{"compound": "wurtzite AlN with 12.5% Mg and 12.5% Si on the cation sublattice", "system": "unstressed, one Al₃₆Mg₆Si₆N₄₈ SQS, +P to −P along the lowest unconstrained path located, 48 f.u. switched", "method": "DFT (PBEsol)", "remark": "not checked against measurements", "ΔE_sw (switching barrier) [meV per formula unit]": 75.4}
{"compound": "gaseous Te(NCO)2", "method": "PBE0-D3(BJ)", "Te-N bond length (central atom to ligand) [Å]": 2.009, "intrinsic atomic orbital charge on the central Te [e]": 0.80, "net atomic charge of the central tellurium atom by Bader partitioning [e]": 1.10}
{"compound": "the aqueous equilibrium C3H5N2⁺ ⇌ C3H4N2 + H⁺", "system": "ligand, in any protonation state: imidazole", "method": "ωB97M-V/SMD//B3LYP-D4 with 12 explicit outer waters plus a DLPNO-CCSD(T) correction found without them", "remark": "the method's mean absolute error on like measurements is 1.0 log units", "negative base-10 logarithm of the acid dissociation constant at 25 °C": 6.3}
{"compound": "the gas-phase reaction As(NHMe)3 → AsH(NHMe)2 + HN=CH2", "method": "ωB97M(2)//PBE0-D3(BJ)", "remark": "not checked against measurements", "ΔH_rxn at 298 K [kJ/mol]": 115.6}
{"compound": "Si₀.₅Ge₀.₅(100)-(2×1) with one H per dimer atom, after taking up 1.6 HF per nm²", "system": "removal of one surface atom as SiF2(g), 1.23 nm² slab cell", "method": "rev-vdW-DF2//r²SCAN+rVV10", "remark": "not checked against measurements; a rebuilt layer, which a real surface needn't reach; an upper bound; one random arrangement of the alloy", "E_removal (easiest site found, any ligands from the surface) [eV]": 2.62}
{"compound": "non-crystalline In–Ga–Zn oxide with [In]:[Ga]:[Zn] = 2:1:2", "system": "O atom (neighbours In at 2.14 Å (which has 5 O), In at 2.15 Å (6 O), In at 2.18 Å (6 O), Ga at 2.28 Å (5 O)), quenched structure 4, no defects, broadening of 1 eV, energy axis shifted so the ZnO peak matches experiment", "method": "LAK with a full core hole on r²SCAN geometries", "remark": "such values missed their lab check; a learned potential made the glass", "O K-edge XANES onset energy at σ = 0.25 Mb [eV]": 531.72, "center of gravity of the O K-edge absorption from 528 to 548 eV [eV]": 538.02, "oxygen K-edge absorption peak energy (1st of 4 peaks) [eV]": 533.2, "energy of the 2nd of 4 peaks in the O K-edge XANES [eV]": 535.9, "O K-edge absorption peak energy (3rd of 4 peaks) [eV]": 539.5, "position of the 4th of 4 absorption peaks at the O K edge [eV]": 546.1}
{"compound": "AbA-BcB stacking configuration of an R-type WS₂-on-MoS₂ bilayer", "system": "site order bottom to top, uppercase = anion, coherently strained layers", "method": "optB86b-vdW", "remark": "not checked against measurements", "valence band edge referenced to the upper vacuum level [eV]": -5.602, "E_C − E_vac,top [eV]": -4.393}
{"compound": "β-Si₃N₄", "system": "defect pair of a C dopant on a N site and a B dopant on a Si site, charge -1, spin 1/2, on the N site with 3 Si at a mean 1.73 Å, about Cs symmetry, nucleus: N with 3 Si at 1.73 to 1.74 Å, 2.86 Å from the atom with the most spin, mean of 2 alike", "method": "HSE06 hybrid DFT", "isotropic part of the nitrogen-14 hyperfine tensor [MHz]": 6.19, "axial part b of the ¹⁴N hyperfine interaction (A∥ = a_iso + 2b) [MHz]": 2.84, "C_Q(¹⁴N) [MHz]": -2.09, "electric field gradient asymmetry parameter": 0.07, "spin-up minus spin-down electron count in the atom's Voronoi cell [electrons]": 0.051, "net s-electron spin within the atom's projector augmented-wave sphere [electrons]": 0.003}
{"compound": "iPrOH adsorbed on hydroxylated anatase TiO2(001), with 4.7 terminal OH per nm²", "system": "coverage 0.78 per nm², intact", "method": "r²SCAN+rVV10", "remark": "not checked against measurements; the real surface's reconstruction is left out", "adsorption energy, negative when adsorption is favourable [eV]": -0.94}
{"compound": "reduced-density amorphous InGaZnO₄ (ρ = 5.53 g cm⁻³)", "system": "O atom (bonded to 3 In and 1 Zn at 2.09 to 2.16 Å), defect-free, melt-quenched sample 3", "method": "r2SCAN meta-GGA", "remark": "such values missed their lab check; a learned potential made the glass", "¹⁷O QCC (C_Q) [MHz]": -2.88, "quadrupolar asymmetry parameter η_Q": 0.39}
{"compound": "gaseous TiCp2Me2", "system": "name: bis(cyclopentadienyl)dimethyltitanium", "method": "ωB97M-V//ωB97X-D3(BJ)", "remark": "not checked against measurements", "vertical ionization potential [eV]": 8.33, "adiabatic ionization energy (AIE) [eV]": 7.61, "vertical electron affinity [eV]": 0.48, "adiabatic electron affinity [eV]": 0.87, "vertical electron detachment energy of the anion [eV]": 0.93}
{"compound": "5-layer stack of WS2 in AbA BcB CaC BcB CbC stacking", "system": "stacking sequence read from the bottom up, capital letters denote anions", "method": "r²SCAN+rVV10", "in-plane lattice constant held at the single-layer value [Å]": 3.173}
{"compound": "the aqueous cleavage of the Si-Si bond of SiH(SiH3)2-SiH3 (a cluster model of silicon) by NH2O⁻", "system": "3 further explicit waters, etchant at 1 mol/L, associative path", "method": "PBE0-D3(BJ)/SMD//B3LYP-D4", "remark": "this method missed its lab check", "G_rel of the reactant complex (RC) at 25 °C, with the infinitely separated reactants set to zero [kJ/mol]": 30.1, "G(TS1) − G(separated reactants) for Si–O formation at 25 °C [kJ/mol]": 33.6, "Gibbs energy change from the separated reactants to the first intermediate (adduct) at 25 °C [kJ/mol]": 15.4, "Gibbs energy of the 2nd intermediate with respect to the infinitely separated reactants at 25 °C (bond ruptured, new group attached to the centre) [kJ/mol]": 60.8, "ΔG(25 °C) for separated reactants → TS3 (H transfer accompanying Si–O formation) [kJ/mol]": 82.2, "ΔG of the product complex vs. separated reactants (25 °C) [kJ/mol]": -26.2}
{"compound": "gaseous InEt3⁺", "system": "doublet, cation of: triethylindium", "method": "ωB97X-D3(BJ)", "q_Hirshfeld(In) [e]": 0.73, "least positive Hirshfeld charge on one ethyl ligand [e]": 0.01, "most positive Hirshfeld charge on one ethyl ligand [e]": 0.26, "Hirshfeld spin density on In": 0.14, "lowest Hirshfeld spin population on one ethyl ligand": 0.05, "highest Hirshfeld spin population on one ethyl ligand": 0.78}
{"compound": "Al(C₂H₅)₃ on Al₃Ti(110) with Al termination and an I precoverage of 6.4 per nm²", "system": "slab cell with a surface area of 1.4 nm²", "method": "rev-vdW-DF2", "remark": "this method missed its lab check on clean surfaces", "surface binding energy of the adsorbate, E_b (negative if bound) [eV]": -0.74}
{"compound": "monoclinic Ga₂O₃", "system": "As dopant on an O site, O site with 3 Ga ligands, mean bond length 1.91 Å, net spin moment 0 μB when the charge is +1 and 1 μB when it is 0, metastable geometry at charge +1", "method": "DD-r²SCAN", "remark": "a lower electronic state was found; one charge is never the lowest (negative U); one vibration describes it poorly; from an extrapolated curve; such values missed their lab check", "Huang–Rhys S of the final charge state 0 after a vertical transition at the geometry of charge state +1": 57}
{"compound": "Si(111), with one H on each top Si atom", "system": "etch step (*Si)SiF3 + HF(g) + H2O(g) → *SiH + H2O(g) + SiF4(g) (HF breaking the last Si-Si back bond, with H2O as the proton's relay; once the site has reacted with 2 HF), 1.15 nm² cell", "method": "transition-state theory on rev-vdW-DF2//r²SCAN+rVV10", "remark": "r2SCAN+rVV10 missed its lab check on barriers; a lower path may exist", "log10 k_ads→TS (s⁻¹) at 25 °C, adsorbed state as reactant": -4.5, "log10 k_ads→TS (s⁻¹) at 250 °C, adsorbed state as reactant": 2.8, "log10 k_ads→TS (s⁻¹) at 600 °C, adsorbed state as reactant": 6.6}
{"compound": "amorphous SiO₂ capped with amorphous Al₂O₃", "system": "O vacancy (charge +2; 1.7 Å into the amorphous SiO2 from the interface; nearest its centre are O at 2.6 Å, O at 2.6 Å and Si at 2.8 Å) in a stack", "method": "PBEsol on HSE06 geometries", "remark": "atoms' shifts narrowly missed their lab check; one small model of the interface; atoms move off their sites; not converged with the cell's size", "initial-state O 1s binding energy shift due to the defect, for a single atom 2.9 Å from the defect centre [eV]": 0.69, "initial-state Si 2p binding energy shift due to the defect, for a single atom 2.9 Å from the defect centre [eV]": 1.87, "initial-state contribution to the defect-induced O 1s binding-energy shift ΔE_B, averaged over 2 atoms at a distance of 3.0 Å from the defect center [eV]": 1.48, "initial-state Si 2p binding energy shift due to the defect, for a single atom 3.3 Å from the defect centre [eV]": 0.74, "initial-state O 1s binding energy shift due to the defect, for a single atom 3.4 Å from the defect centre [eV]": 0.54, "initial-state Si 2p binding energy shift due to the defect, for a single atom 3.5 Å from the defect centre [eV]": 1.07}
{"compound": "cyclo[CH(SiI₂)CHCHCHCH] on Ni-terminated δ-Ni₂Si(100) (axes b < a < c)", "method": "optB88-vdW//rev-vdW-DF2", "remark": "the same calculation in rev-vdW-DF2 missed its lab check", "formation energy relative to HI(g), SiH₄(g), CH₄(g) and H₂(g) [eV]": 0.93}
{"compound": "Ni(Me-amd)2 adsorbed on Al/Ni-terminated NiAl(110)", "system": "Me-amd: N,N'-dimethylacetamidinate", "method": "rev-vdW-DF2", "ΔZPE_ads [eV]": 0.07, "net atoms-in-molecules (AIM) charge of the adsorbate [e]": -1.64, "work function shift on adsorption at 1 adsorbate per 1.64 nm² [eV]": -1.60, "highest unscaled harmonic adsorbate frequency ω_max [cm⁻¹]": 3061}
{"compound": "Al₂O₃/Al₀.₂₅Ga₀.₇₅N(0001) interface", "system": "Al atom (bonded to 6 O at 1.86 to 1.98 Å; 1.7 Å into the amorphous Al2O3 from the interface at the Ga face (0001) of Al0.25Ga0.75N) in a stack", "method": "HSE06 hybrid DFT", "remark": "one small model of the interface; the glass has partly ordered", "Al IAO charge (ground state) [e]": 1.29}
{"compound": "H₂O* on N/Ti-terminated TiN(100)", "method": "optB88-vdW//rev-vdW-DF2", "remark": "the same calculation in rev-vdW-DF2 missed its lab check", "surface binding energy of the adsorbate, E_b (negative if bound) [eV]": -0.64}
{"compound": "the reaction SiCl3OCH(CH3)2* → SiCl2OCH(CH3)2* + Cl* on Si/Ti-terminated C54-TiSi2(131) (axes a < b < c)", "method": "RPBE//rev-vdW-DF2", "transition-state level on the energy profile, with the gas-phase reactant as zero [eV]": 0.53}
{"compound": "sinoite (Si₂N₂O)", "system": "Zn dopant on a Si site, charge +1, spin 3/2, about C1 symmetry, nucleus: O with 2 Si at 1.61 to 1.64 Å, 2.64 Å from the atom with the most spin", "method": "HSE06 hybrid DFT", "remark": "not fully relaxed", "¹⁷O A-tensor eigenvalue of smallest magnitude [MHz]": -2.70, "intermediate-magnitude principal value of the ¹⁷O hyperfine tensor [MHz]": -2.79, "principal component of A(¹⁷O) with the largest absolute value [MHz]": -7.52, "core correction A_1c to the ¹⁷O Fermi-contact hyperfine coupling [MHz]": 1.16}